DFT results

- Li2PdTeO6 in R3, neutral Pd interstitial, 40-atom cell, from the pure elements: PBEsol E_form 3.26 eV
- fergusonite yttrium tantalate in C2/c, Re at the Ta position, 1/4 substitution: LDA total magnetic moment per cell 2 Bohr magnetons, largest atomic spin magnetic moment 1.262 Bohr magnetons
- Ca2MgPt2 in Immm, (100) surface, 6.4 Å film: HSE06 electron work function 3.52 eV
- AlCuPt₂ in Pmmm, Zn at the Cu position, 1/8 substitution: HSE06 electronic DOS in a window of about ±0.4 eV centered on the Fermi energy 0.178 states/eV per atom
- Al₃W in Pmm2, neutral W-on-Al antisite (site 2 of 3), in the tungsten-rich limit, using a cell of 32 atoms: r2SCAN E_form 0.46 eV
- SnIn₃Cu₄ in Pmm2, neutral Sn monovacancy, 32-atom supercell: PBEsol electronic DOS in a window of about ±0.4 eV centered on the Fermi energy 0.326 states/eV per atom
- NbAsSe5, Mo substituting for Nb in a sheet, 1 in 4: HSE06 (remark: doubtful) electron work function 4.78 eV
- (100)-oriented AlAu₂Ba₆ surface in Fmmm, t_film = 8.5 Å: r2SCAN electronic DOS in a window of about ±0.2 eV centered on the Fermi energy 0.948 states/eV per atom
- CrTaN in P31m: PBEsol electronic DOS in a window of about ±0.2 eV centered on the Fermi energy 0.666 states/eV per atom, VRH shear modulus G 141.8 GPa, Young's modulus (Voigt–Reuss–Hill average) 367.1 GPa, elastic stiffness coefficient c11 476.4 GPa, elastic stiffness coefficient c12 199.2 GPa, elastic stiffness coefficient c13 223.9 GPa
- (010)-oriented CdAg₂SiSeTe₃ surface in Cm, t_film = 4.4 Å: HSE06 electron affinity 3.15 eV
- Pb2SnSeTe2 in P3m1: PBEsol calculated smallest valence-to-conduction band gap at the same k-point 0.207 eV
- Cu₂BaO₂ in I4₁/amd, Hf at the Cu position, 1/12 substitution: LDA (remark: doubtful: it includes the strain energy of another functional's geometry) energy of substitution -0.01 eV